DFT results

According to PBE0-D3(BJ)//ωB97X-D3(BJ), the gas-phase dissociative electron attachment e⁻ + 1-C6H12 → CH3CH2CHCH2CHCH2 + H⁻ (parent molecule: 1-hexene) (remark: not checked against measurements) has a thermochemical threshold energy at 0 K of 3.45 eV. According to CCSD(T)//ωB97X-D3(BJ), F-atom loss on electron ionization of gaseous CF3CH2CHF2 (products: CF3CH2CHF⁺ + F + 2 e⁻) (parent molecule: 1,1,1,3,3-pentafluoropropane) has a thermochemical threshold energy at 0 K of 13.61 eV. At the PBE0-D3(BJ)//ωB97X-D3(BJ) level, the gas-phase dissociative ionization e⁻ + MeSH → CH3 + SH⁺ + 2 e⁻ (parent molecule: methanethiol) (remark: not checked against measurements) shows a thermochemical threshold energy at 0 K of 13.47 eV. According to CCSD(T)//ωB97X-D3(BJ), the gas-phase dissociative electron attachment e⁻ + GaMe2(GeH3) → GaMe2 + GeH3⁻ (remark: not checked against measurements) has a thermochemical threshold energy at 0 K of 1.33 eV. According to PBE0-D3(BJ)//ωB97X-D3(BJ), H⁻ formation from gaseous CH2FCF2 by electron-induced ion-pair dissociation, leaving C2HF3⁺ (parent molecule: 1,1,2-trifluoroethyl radical) (remark: not checked against measurements) has a thermochemical threshold energy at 0 K of 11.05 eV. According to PBE0-D3(BJ)//ωB97X-D3(BJ), the gas-phase DEA reaction CF3CF2CH3 + e⁻ → CH3CFCF3 + F⁻ (parent molecule: 1,1,1,2,2-pentafluoropropane) (remark: not checked against measurements) has a thermochemical threshold energy at 0 K of 1.67 eV. At the PBE0-D3(BJ)//ωB97X-D3(BJ) level, the gas-phase dissociative ionization e⁻ + ZrCl2(NH2) → ZrCl2 + NH2⁺ + 2 e⁻ (remark: not checked against measurements) shows a thermochemical threshold energy at 0 K of 15.55 eV. At the B2GP-PLYP-D3(BJ)//ωB97X-D3(BJ) level, the gas-phase ion-pair formation e⁻ + CHF2CHF → CHF2CF⁺ + H⁻ + e⁻ (parent molecule: 1,2,2-trifluoroethyl radical) (remark: not checked against measurements) shows a thermochemical threshold energy at 0 K of 13.56 eV. According to B2GP-PLYP-D3(BJ)//ωB97X-D3(BJ), the NH2⁻ + P(NH2)2 fragmentation channel in DEA to gaseous P(NH2)3 (remark: not checked against measurements) has a thermochemical threshold energy at 0 K of 2.78 eV. According to B2GP-PLYP-D3(BJ)//ωB97X-D3(BJ), the gas-phase dissociative electron attachment e⁻ + Ge(tBu)Cl3 → Ge(tBu)Cl2 + Cl⁻ (remark: not checked against measurements) has a thermochemical threshold energy at 0 K of 0.48 eV. According to CCSD(T)//ωB97X-D3(BJ), the gas-phase dissociative ionization e⁻ + AlH2(NMe3) → AlH2 + NMe3⁺ + 2 e⁻ (remark: not checked against measurements) has a thermochemical threshold energy at 0 K of 9.07 eV. At the PBE0-D3(BJ)//ωB97X-D3(BJ) level, the gas-phase ion-pair formation e⁻ + PHF2 → PHF⁺ + F⁻ + e⁻ (remark: not checked against measurements) shows a thermochemical threshold energy at 0 K of 11.33 eV.